Q: What does r²SCAN0+SOC give for rhombohedral Ge3SnSeTe3 [#160]?
A: The calculated Eg (direct) is 1.389 eV.